Calculated properties

| formula | method | remark | nearest-neighbour distance to W at the preferred adsorption site [Å] | vertical distance above the outermost atom of the clean surface, at the minimum-energy site [Å] | Bader charge at the preferred adsorption site [e] | adatom local spin magnetic moment, magnitude, by Hirshfeld analysis at the energetically most favorable site [μ_B] |
|---|---|---|---|---|---|---|
| lone Cu adatom on the Sn-alloyed W(110) surface, with Sn in 25% of top-layer sites | r2SCAN+rVV10 | the added element's arrangement is assumed | 2.54 | 1.21 | -0.25 | 0.00 |